Simulation summary

| compound | space group | case | theory | remark | result |
|---|---|---|---|---|---|
| Ge(100)-(2×1), with one Cl on each dimer atom | - | etch step (*Ge)2(*GeCl)GeCl + HF(g) → (*Ge)2(*GeCl)GeF + HCl(g) (HF replacing Cl), 1.28 nm² cell | transition-state theory on HSE06-D3(BJ)//r²SCAN+rVV10 with a ωB97M-V cluster correction | r2SCAN+rVV10 missed its lab check on barriers | log10 of the elementary-step rate per free surface site in s⁻¹ from the gas at p = 1 Torr and T = 25 °C -11.4; log10 of the elementary-step rate per free surface site in s⁻¹ from the gas at p = 1 Torr and T = 250 °C -5.3; log10 of the elementary-step rate per free surface site in s⁻¹ from the gas at p = 1 Torr and T = 600 °C -2.0; log10 of the forward rate constant (s⁻¹) at 25 °C, starting from the adsorbed reactant -5.2; log10 of the forward rate constant (s⁻¹) at 250 °C, starting from the adsorbed reactant 2.5 |
| cleavage of the Ge–Ge bond in GeF₃-GeH₃ (Ge cluster model) by HF in aqueous solution | - | associative attack at 1 molar etchant, with 3 more water molecules included explicitly | ωB97M-V/SMD//B3LYP-D4 | this method missed its lab check; in ωB97M-V/SMD it lies below a neighboring minimum, so is no barrier from that side | Gibbs energy of activation for TS1 measured from the separated reactants (Ge-F formation and H transfer, 25 °C) 26.9 kJ/mol |
| lone rhodium (Rh) atom on free-standing monolayer h-BN with a six-atom vacancy (one ring) singly H-terminated at each of 6 rim atoms | - | - | RPBE on r²SCAN+rVV10 geometries | not checked against measurements; a trap on the path costs more to leave; leaving the opening costs more | permeation barrier across the sheet, referenced to the landing site 0.26 eV |
| the reaction PF2* → PF* + F* on Al/Ir-terminated IrAl(110) | - | - | harmonic transition-state theory on optB88-vdW//rev-vdW-DF2 | the same calculation in rev-vdW-DF2 missed its lab check on barriers; the saddle has no imaginary mode on a rigid slab; an earlier saddle may be higher | lg(k_fwd/s⁻¹) at 200 °C 11.6; lg(k_fwd/s⁻¹) at 300 °C 11.8; lg(k_fwd/s⁻¹) at 400 °C 12.0 |
| amorphous oxide with a metal composition of In:Ga:Zn = 1:1:2 | - | Zn atom (neighbours O at 1.92, 1.93 and 1.97 Å; nearest metal Zn at 2.61 Å; 1.98 Å from the defect) at an O vacancy (charge +1; the missing O was bonded to 1 In, 1 Ga and 2 Zn; nearest metals Zn at 1.7 Å, Zn at 2.0 Å, In at 2.3 Å, Ga at 2.9 Å and Ga at 3.7 Å) | LAK on r²SCAN geometries | a learned potential made the glass; this form is never the stable one in HSE06 | spin-up minus spin-down s-electron count in the atomic PAW sphere 0.030 electrons; spin-up minus spin-down p occupancy of the atom's PAW sphere 0.043 electrons; on-site d spin population (PAW sphere) 0.014 electrons |
| gas-phase dissociative electron attachment e⁻ + BMe(OMe)2 → BMe(OMe)⁻ + OCH3 | - | - | r²SCAN-D4//ωB97X-D3(BJ) | not checked against measurements | thermodynamic threshold energy at 0 K 5.41 eV |
| amorphous SiN:H containing 20 at.% hydrogen (modeled as Si₄₄N₆₂H₂₆) | - | reaction Si-N + H2S → Si-SH + H-N of one molecule with one Si-N bond, scission of a representative 1.75 Å bond, with 4 N around the attacked silicon and 3 Si around the leaving nitrogen, whose other bonds lie 112° and 124° from it | r²SCAN+rVV10 | this method missed its lab check on reaction energies; the glass is a bond-switching model; other bonds change too; the attacked bond doesn't fully break | E(product) − E(empty glass) − E(free molecule) 5.38 eV |
| sublimation Zn4(OCH2tBu)4(Et)4(s) → Zn4(OCH2tBu)4(Et)4(g) | - | molecular crystal, space group P42/n, Z = 2 in the primitive cell | rev-vdW-DF2 | this method missed its lab check on differences between like compounds | ΔZPE of sublimation -1.3 kJ/mol |
| reaction Ru(PhEt)(chd)(g) + 8 NH3(g) → Ru(s) + C6H6(g) + 8 HCN(g) + 14 H2(g) | - | PhEt: ethylbenzene, chd: 1,3-cyclohexadiene | ωB97M(2) with measured sublimation enthalpies | the same calculation in ωB97M-V missed its lab check | ΔH_r at 298 K 14.46 eV |
| amorphous TiO₂ surface bearing 4.1 OH groups per nm² | - | tricarbonyl(trimethylenemethane)ruthenium adsorbed on a full inhibitor layer of butylphosphonic acid (bound by BuPO3H2 + OH* → PC4H10O3* + H2O; 3.4 per nm²), less one molecule per cell,, 1.46 nm² surface unit cell | r²SCAN+rVV10 | a better pose may have been missed; one patch of a glass that a learned potential made; the reference layer relaxed to a lower form | shortest hydrogen–oxygen distance, from the molecule to an inhibitor 2.43 Å; Δz of the precursor's Ru from the undisturbed layer's top heavy atom, positive above it 2.6 Å; Bader charge of the adsorbate 0.00 e |
| diamond cubic Si | Fd-3m | In on Si's site, in its lowest form at each charge | HSE06 | - | minimum principal component of the elastic dipole tensor for q = 0 (positive = expansive) 2.5 eV; intermediate eigenvalue of the elastic dipole tensor in charge state 0 (positive for lattice expansion) 9.7 eV; largest eigenvalue of the defect force-dipole tensor at charge 0 (positive when the defect expands the lattice) 9.7 eV |
| Y-substituted m-phase Hf₀.₅Zr₀.₅O₂ (P21/c) with an Y cation fraction of 12.5% and a compensating O-vacancy fraction of 3.12% | - | lattice-matched to the polar phase's (111) plane under +2% biaxial strain, own minimum-energy orientation, cation disorder from a single Hf₁₄Zr₁₄Y₄O₆₂ SQS | PBEsol | not checked against measurements | short lattice constant of the pseudocubic cell 5.007 Å; length of the middle pseudocubic axis 5.140 Å; largest pseudocubic lattice parameter 5.333 Å |
| oxygen vacancy near the a-Al₂O₃/a-InGaZn₄O₇ interface | - | a-InGaZn₄O₇ side, 5.0 Å from interface 1, local coordination 1 Ga + 3 Zn, Fermi level at the valence band maximum of a-InGaZn₄O₇, O₂ molecule reference | HISS | one site in one model; includes a wider rearrangement of the stack; a lower structure may be missing; not checked against measurements | defect formation energy in charge state +2 -1.64 eV |
| gas-phase ion-pair formation e⁻ + Zn(SMe)2 → Zn(SMe)⁺ + SMe⁻ + e⁻ | - | - | PBE0-D3(BJ)//ωB97X-D3(BJ) | not checked against measurements | thermodynamic threshold energy at 0 K 9.30 eV |
| the reaction CNC(CH3)NC* → CNC(CH2)NC* + H* on Rh(111) | - | - | r²SCAN+rVV10//rev-vdW-DF2 | not checked against measurements; the slab's lower magnetic state isn't used | ΔE_rxn (species adsorbed separately) 0.77 eV |
| tungsten carbide | P6̄m2 | V_C–H complex, H with 6 W and 8 C neighbors, including C vacancy formation, chemical potentials from gaseous H₂ for H and the pure element for C | PBEsol on rescaled r²SCAN geometries | not checked against measurements | solution energy without ZPE correction 2.78 eV; heat of solution with the ZPE correction calculated in r2SCAN 2.76 eV |
| α-aluminium oxide | R3̄c | Al-site C neighboring Al-site Mg, charge 0, atom: O with 1 C at 1.28 Å, 1 Mg at 2.04 Å and 1 Al at 2.22 Å, 1.3 Å from the defect | PBEsol ΔSCF on r²SCAN geometries | such values missed their lab check | E_B(O 1s) − E_B(O 1s, perfect crystal) 2.08 eV |
| isolated system of one neutral potassium atom and one neutral technetium atom | - | lowest electronic state found, unrestricted calculation | scalar-relativistic r²SCAN | - | expectation value of S² at a separation of 1.2 Å 2.01; expectation value of S² at a separation of 1.3 Å 2.01; expectation value of S² at a separation of 1.4 Å 2.01; expectation value of S² at a separation of 1.5 Å 1.00; expectation value of S² at a separation of 1.6 Å 1.00; expectation value of S² at a separation of 1.8 Å 2.10 |
| methyl-functionalized amorphous SiO₂ (model of SiOCH) with 2.8 Si-CH₃/nm² and 1.4 OH/nm² | - | reaction O-H* + HfCp(NMe2)3 → O-Hf(NMe2)3* + CpH (HfCp(NMe2)3 = (cyclopentadienyl)tris(dimethylamido)hafnium), 1.45 nm² surface unit cell | r²SCAN+rVV10 | not checked against measurements; one patch of a glass that a learned potential made; the slab may have a lower form | ΔE_rxn (separated reactants → separated products) -0.69 eV |
| gaseous C2H5Br⁺ | - | doublet, cation of: bromoethane | ωB97X-D3(BJ) | - | shortest C–H bond length 1.088 Å; longest bonded C–H distance 1.097 Å; carbon–carbon distance 1.533 Å; bond length between C and Br 1.955 Å |
| an isolated pair of neutral Rb and Ru atoms | - | lowest electronic state found, relative to the separate atoms | scalar-relativistic ωB97M-V | not checked against measurements | potential energy of interaction with the atoms 1.3 Å apart 48.90 eV; potential energy of interaction with the atoms 1.4 Å apart 31.40 eV; potential energy of interaction with the atoms 1.5 Å apart 19.65 eV; potential energy of interaction with the atoms 1.6 Å apart 12.01 eV; potential energy of interaction with the atoms 1.8 Å apart 4.003 eV; potential energy of interaction with the atoms 2 Å apart 1.022 eV |
| Si vacancy with added H near the interface of SiO2 on the polar faces of 4H-SiC | - | d = 3.2 Å into 4H-SiC, interface 1: SiO₂/Si-face 4H-SiC(0001) | r2SCAN | one site in one model; shallow levels aren't counted; the defect moves or rebonds away from this site; a broken-symmetry spin state | equilibrium charge state for E_F = E_VBM of 4H-SiC 1 e; stable charge q for a Fermi energy at the 4H-SiC conduction-band edge -3 e |
| hydroxylated monoclinic ZrO2(-111), with 4.5 bridging OH per nm² | - | surface Zr atom (bonded to 6 O, and to O of the adsorbate; 1.8 Å below the adsorbate-free surface's top heavy atom) beside the adsorbed product of the step OH* + MeSO3H → O3SMe* + H2O, coverage 0.75 per nm² | r²SCAN ΔSCF on r²SCAN+rVV10 geometries | its lab check passed, but had no case like this; the product may have lower forms; less sure for a transition metal in a compound | Zr 3d5/2 core-level shift with respect to the substrate line 0.23 eV; initial-state component of the Zr 3d5/2 binding energy shift with respect to the substrate line 0.16 eV; Zr 3d5/2 final-state shift vs. the substrate line 0.07 eV |
| freestanding HfO₂ membrane with (101) faces and 6 cation layers, derived from the tetragonal P42/nmc polymorph | - | indexed with a = 3.6 Å, b = 3.6 Å, c = 5.2 Å, no adsorbates, Dy-doped in the second cation layer, 2 Dy on Hf sites and 1 O vacancy per 45 Å² cell | r²SCAN+rVV10 | this method missed its lab check; the doped film is only metastable; the doped film is only metastable with the dopants in the middle | segregation energy from the film's middle (negative if favorable) -0.493 eV per Dy |
| O vacancy near the interface in Hf₀.₅Zr₀.₅O₂/SiO₂/Si(001) | - | SiO₂ side of interface 1 between the upper Si(001) surface and amorphous SiO₂, depth 2.2 Å, site coordinated to 2 Si | r2SCAN | one site in one model; not converged with the cell's size; the same calculation in HSE06 missed its lab check | defect effective U parameter centered on charge state +1 0.21 eV |
| V_O with 2 added H near the a-HfO₂/a-InGaZn₄O₇ interface | - | 1.8 Å deep in a-InGaZn₄O₇, measured from interface 1 | HSE06 | one site in one model; the passivant doesn't stay bonded at the defect | total spin moment in charge state +4 0.00 Bohr magnetons |
| CH₄/InP(110) adsorption system with a bare substrate | - | molecular adsorption, coverage 0.68 nm⁻² | r²SCAN+rVV10 | - | deformation energy of the substrate 0.00 eV; E(adsorbate in adsorbed geometry) − E(relaxed free adsorbate) 0.01 eV; ΔE_int of the deformed adsorbate and slab -0.24 eV; nonlocal correlation contribution to the adsorption energy (dispersion) -0.12 eV; ΔZPE_ads 0.02 eV; largest harmonic wavenumber of the adsorbed species 3131 1/cm |
| the reaction SiH2CH2CHCH2* → CH2CHCH2* + SiH2* on Si-terminated NiSi2(111) | - | - | r²SCAN+rVV10//rev-vdW-DF2 | not checked against measurements | ΔE_rxn (species adsorbed separately) 0.29 eV |
| one Zn atom on free-standing pristine monolayer 1H-WS2 | - | - | r²SCAN+rVV10 | not checked against measurements | permeation barrier across the sheet, referenced to the landing site 6.22 eV |
| bare TiN(100) | - | surface Ti atom (bonded to 5 N, and to N of the adsorbate; 0.1 Å below the adsorbate-free surface's top heavy atom; one of 2 alike) beside reacted NF3 (split into N (on N and Ti) and 3 × F (on Ti)), coverage 0.86 per nm² | r²SCAN ΔSCF on r²SCAN+rVV10 geometries | its lab check passed, but had no case like this; other products may be lower | Ti 2p3/2 core-level shift with respect to the substrate line 0.17 eV; initial-state component of the Ti 2p3/2 binding energy shift with respect to the substrate line 0.11 eV; Ti 2p3/2 final-state shift vs. the substrate line 0.06 eV |
| amorphous oxide with a metal composition of In:Ga:Zn = 5:1:3 | - | In atom (bonded to 6 O; 2.58 Å from the defect) at an O vacancy holding two H (charge +2; as one H on metal and a hydroxyl; the missing O was bonded to 3 In and 1 Zn; nearest metals In at 2.0 Å, In at 2.5 Å, In at 2.6 Å, Zn at 2.6 Å and In at 3.6 Å) | HSE06 on r²SCAN geometries | such values missed their lab check, which had only other elements; a learned potential made the glass | ¹¹⁵In quadrupole coupling C_Q (eQV_zz/h) -142 MHz |
| HfO₂:In (Pca2₁, 6.25% cation-site substitution, 1.56% of O sites vacant for charge balance) | - | zero pressure, single Hf₃₀In₂O₆₃ SQS realization, uniform (no nucleation or domain walls) switching via Pbcm with through-plane O displacement past the cations | HSE06 on r²SCAN+rVV10 geometries | not checked against measurements | polarization reversal barrier 205.9 meV per formula unit |